{"formula": "3C-SiC", "case": "B_Si–B_C complex, 3C polytype, charge -1, spin 1/2, about C3v symmetry, nucleus: C with 1 B at 1.70 Å and 3 Si at 1.89 to 1.90 Å, 2.93 Å from the atom with the most spin, mean of 3 alike", "xc": "r2SCAN on HSE06 geometries", "net spin on the atom (in its Voronoi cell) [electrons]": 0.044}
{"formula": "HfZrO4", "sg": "Pc", "case": "Al on Zr's site next to W on Hf's site, polar orthorhombic phase, Hf and Zr in alternate (001) planes, charge -3, spin 1, about C1 symmetry, nucleus: Hf with 7 O at 2.07 to 2.22 Å, 3.31 Å from the atom with the most spin", "xc": "HSE06 hybrid DFT", "net spin on the atom (in its Voronoi cell) [electrons]": 0.023, "net d spin on the atom (in its PAW sphere) [electrons]": 0.019}
{"formula": "cubic Y2O3", "case": "Zr_Y–F_O complex, charge +1, spin 1/2, on the Y site with 6 O at a mean 2.28 Å, about C1 symmetry, nucleus: Zr with 5 O at 2.06 to 2.25 Å, part of the defect and with the most spin", "xc": "r2SCAN on HSE06 geometries", "net spin on the atom (in its Voronoi cell) [electrons]": 0.457}
{"formula": "monoclinic ZrO2", "case": "H_i–Al_Zr complex, charge -1, spin 1/2, about C1 symmetry, nucleus: Zr with 7 O at 2.08 to 2.25 Å, 3.31 Å from the atom with the most spin", "xc": "PBEsol on HSE06 geometries", "remark": "this charge is never the stable one", "net spin on the atom (in its Voronoi cell) [electrons]": 0.116}
{"formula": "HfO2", "sg": "Pca21", "case": "C on O's site next to N on O's site, charge 0, spin 1/2, on the O site with 4 Hf at a mean 2.18 Å and the O site with 4 Hf at a mean 2.18 Å, about C1 symmetry, nucleus: Hf with 6 O at 2.02 to 2.25 Å and 1 N at 2.53 Å, 3.6 Å from the atom with the most spin", "xc": "HSE06 hybrid DFT", "remark": "the electron may be partly the host's own", "net spin on the atom (in its Voronoi cell) [electrons]": 0.022, "net s spin on the atom (in its PAW sphere) [electrons]": 0.001, "net p spin on the atom (in its PAW sphere) [electrons]": 0.002, "net d spin on the atom (in its PAW sphere) [electrons]": 0.014}
{"formula": "sinoite (Si2N2O)", "case": "P_Si–Al_Si complex, charge +1, spin 1/2, about C1 symmetry, nucleus: Si with 1 O at 1.61 Å and 3 N at 1.70 to 1.77 Å, 1.77 Å from the atom with the most spin", "xc": "r2SCAN on HSE06 geometries", "net spin on the atom (in its Voronoi cell) [electrons]": -0.009}
{"formula": "hafnon (HfSiO4)", "case": "Mn_Hf, charge +2, spin 5/2, about Cs symmetry, nucleus: Si with 4 O at 1.60 to 1.66 Å, 2.64 Å from the atom with the most spin", "xc": "r2SCAN on HSE06 geometries", "net spin on the atom (in its Voronoi cell) [electrons]": 0.004}
{"formula": "zinc-blende Si0.5Ge0.5", "case": "H_i–Sn_Ge complex, an ordered alloy, charge 0, spin 1/2, about C3v symmetry, nucleus: Sn with 4 Si at 2.55 to 2.85 Å, part of the defect and with the most spin", "xc": "r2SCAN on HSE06 geometries", "remark": "this charge is never the stable one; sensitive to the k-mesh", "net spin on the atom (in its Voronoi cell) [electrons]": 0.211}
{"formula": "sapphire (Al2O3)", "case": "Ta_i, charge +1, spin 1, about S6 symmetry, nucleus: Al with 6 O at 1.82 to 2.01 Å, 2.87 Å from the atom with the most spin, mean of 6 alike", "xc": "HSE06 hybrid DFT", "net spin on the atom (in its Voronoi cell) [electrons]": 0.010, "net p spin on the atom (in its PAW sphere) [electrons]": -0.001, "net d spin on the atom (in its PAW sphere) [electrons]": 0.003}
{"formula": "zircon-type ZrSiO4", "case": "Vac_Zr–F_O complex, charge 0, spin 1/2, about C1 symmetry, nucleus: F with 1 Si at 1.62 Å and 1 Zr at 2.48 Å, part of the defect, 3.17 Å from the atom with the most spin", "xc": "PBEsol on HSE06 geometries", "remark": "this charge is never the stable one", "net spin on the atom (in its Voronoi cell) [electrons]": 0.000}
{"formula": "zinc-blende GaAs", "sg": "F-43m", "case": "Ga_As–Ga_As complex, charge +1, spin 1/2, about Cs symmetry, nucleus: Ga with 2 As at 2.42 Å and 2 Ga at 2.43 to 2.63 Å, 2.63 Å from the atom with the most spin", "xc": "HSE06 hybrid DFT", "remark": "the ground state is unsure", "net spin on the atom (in its Voronoi cell) [electrons]": 0.003, "net s spin on the atom (in its PAW sphere) [electrons]": -0.003, "net p spin on the atom (in its PAW sphere) [electrons]": -0.001, "net d spin on the atom (in its PAW sphere) [electrons]": 0.003}
{"formula": "diamond (C)", "case": "Vac_C–Be_C complex, charge +1, spin 1/2, about Cs symmetry, nucleus: C with 4 C at 1.52 to 1.56 Å, 3.99 Å from the atom with the most spin, mean of 4 alike", "xc": "r2SCAN on HSE06 geometries", "remark": "may not be the lowest state of this charge", "net spin on the atom (in its Voronoi cell) [electrons]": 0.015}
{"formula": "diamond cubic Si", "sg": "Fd-3m", "case": "Bi on Si's site next to a vacancy of Si, charge -1, spin 1, about C3v symmetry, nucleus: Bi with 3 Si at 2.71 Å, part of the defect, 3.27 Å from the atom with the most spin", "xc": "HSE06 hybrid DFT", "net spin on the atom (in its Voronoi cell) [electrons]": 0.007, "net s spin on the atom (in its PAW sphere) [electrons]": -0.002, "net p spin on the atom (in its PAW sphere) [electrons]": -0.031, "net d spin on the atom (in its PAW sphere) [electrons]": 0.018}
{"formula": "diamond-cubic Ge", "case": "Vac_Ge–P_Ge complex, at the measured lattice, charge -2, spin 1/2, about Cs symmetry, nucleus: P with 3 Ge at 2.38 Å, part of the defect, 3.62 Å from the atom with the most spin", "xc": "r2SCAN on HSE06 geometries", "remark": "probably depends on the cell's size; sensitive to the k-mesh", "net spin on the atom (in its Voronoi cell) [electrons]": 0.005}
{"formula": "hexagonal La2O3", "sg": "P-3m1", "case": "Hf on La's site next to interstitial H, charge -1, spin 1/2, about Cs symmetry, nucleus: La with 7 O at 2.39 to 2.93 Å, with the most spin, mean of 2 alike", "xc": "HSE06 hybrid DFT", "remark": "a lower, rearranged state exists; the cell is far too small for this state", "net spin on the atom (in its Voronoi cell) [electrons]": 0.117, "net s spin on the atom (in its PAW sphere) [electrons]": 0.001, "net p spin on the atom (in its PAW sphere) [electrons]": 0.005, "net d spin on the atom (in its PAW sphere) [electrons]": 0.045, "net f spin on the atom (in its PAW sphere) [electrons]": 0.010}
{"formula": "β-Ga2O3", "sg": "C2/m", "case": "Ca on Ga's site next to Fe on Ga's site, charge -1, spin 5/2, on the Ga site with 6 O at a mean 2.00 Å and the Ga site with 6 O at a mean 2.00 Å, about C1 symmetry, nucleus: O with 2 Ga at 1.82 to 1.92 Å and 1 Fe at 1.98 Å, 1.98 Å from the atom with the most spin", "xc": "r2SCAN on HSE06 geometries", "net spin on the atom (in its Voronoi cell) [electrons]": 0.136}